HSE06 hybrid DFT run on orthorhombic Ta4VTiHf2Ge4 (Amm2, No. 38) (remark: doubtful: the cell and its end members may not have kept one structure) finished: energy relative to the composition-weighted average of HfTiTa2Ge2 and HfVTa2Ge2 in their I4mm forms = -0.668 meV/atom